When C6H14F2N2O10Sn2 (P-1, triclinic) (at 2 GPa) is calculated with r2SCAN+rVV10 (remark: doubtful), the conduction-band effective mass is 2.88 m0.

When KYHfTiO6 (F-43m, cubic) (on the lattice of KLaHfTiO6) is calculated with r²SCAN, the conduction-band effective mass is 0.57 m0.

When scheelite-type strontium molybdate (I4_1/a, tetragonal) is calculated with GLLB-SC, the conduction-band effective mass is 3.23 m0.

When In3Al2P5 (R3m, rhombohedral) (-3% biaxial strain in the (11-20) plane, other dimensions held) is calculated with optPBE-vdW, the conduction-band effective mass is 0.40 m0.

We ran r²SCAN on InGa4Al2N7 (R3m, rhombohedral) (remark: doubtful) and found that its conduction-band effective mass is 0.22 m0.

When C10H14O4Pt (P-1) (at 1.5 GPa) is calculated with rVV10, the conduction-band effective mass is 2.60 m0.

When LiAgPb2Cl6 (R3, rhombohedral) is calculated with DFT-LDA (remark: doubtful), the conduction-band effective mass is 1.21 m0.

We ran DFT-LDA on SrY2Te4 (P2/m) and found that its conduction-band effective mass is 0.36 m0.